Computed values

[DFT (PBE)] ordered Ge0.2Si0.8 in R3m, rhombohedral, neutral germanium vacancy (site 2 of 2), 30-atom supercell, Si-rich conditions (remark: doubtful: it includes the strain energy of another functional's geometry): formation energy = 3.22 eV
[DFT (PBEsol)] Ir3Te4Se4 in P-1, triclinic, neutral iridium antisite on the tellurium site (site 2 of 2), 33-atom supercell: density of states within about 0.4 eV of the Fermi level = 0.397 states/eV per atom
[optB88-vdW] Hg6S5I in P1, triclinic, far configuration (remark: doubtful: it includes the strain energy of another functional's geometry): interaction energy of the pair (negative for attraction) = 1.484 eV
[TPSS] AlB2-type YB2, chlorine-on-boron substitution, -1% biaxial strain in the (0001) plane, 1/16 doping (remark: doubtful: it includes the strain energy of another functional's geometry): substitution energy = 0.90 eV
[rSCAN] NbW4 in R-3m, rhombohedral: density of states within about 0.4 eV of the Fermi level = 0.386 states/eV per atom
[HSEsol] ordered W0.25Mo0.75O3 in Pm, monoclinic, nitrogen-on-oxygen substitution (site 10 of 12), 8.33% N-doped: net spin moment of the cell = 1 μB, largest spin moment on one atom = 0.714 μB
[DFT (PBE)] half-Heusler TiPtGe(110) in F-43m, cubic, d_slab = 6.3 Å: work function = 4.23 eV
[DFT (PBEsol)] ordered Ge0.5Sn0.5O2 in Pmn21, orthorhombic, neutral tin antisite on the germanium site, 24-atom cell, μ_i = μ_i(pure element): formation energy = 0.11 eV
[TPSS] BAl2As2Sb(100) in Imm2, orthorhombic, d_slab = 5.8 Å: ionization energy = 5.13 eV
[DFT (PBE)] CaC2-type BaO2, chlorine-on-oxygen substitution, 25% Cl-doped: mean distance from the doped site to its nearest neighbour = 3.190 Å, change in volume per atom = 32.78 %
[PET-OMat-S (machine-learned potential)] TiN(001), d_slab = 14.6 Å: surface energy = 1.10 J/m²
[SCAN] KLaO2 in R-3m, neutral K vacancy, 28-atom cell: net spin moment of the cell = 1 μB, largest spin moment on one atom = 0.092 μB